Q: What does HSE06 ΔSCF on r2SCAN geometries give for an In atom (with a share of the trapped electrons; neighbours O at 2.10, 2.19 and 2.23 Å; nearest metal Zn at 2.65 Å; 2.6 Å from the defect) at interstitial H (charge -1; as a hydroxyl; nearest metals Ga at 2.4 Å, In at 2.6 Å, In at 2.6 Å, Zn at 3.0 Å and Ga at 3.2 Å) in a-InGaZnO4 model prepared by cooling at 270 K/ps (remark: not checked against measurements; a learned potential made the glass; it may ionize in a larger cell; metals trap two of the electrons, and in HSE06 such forms are almost never as stable as charge +1; includes a lasting rearrangement of the glass; without the cell's charged background, about 0.2 eV higher per unit of positive charge)?
A: The indium 3d core-level binding energy minus its mean value in the film without defects is -0.91 eV.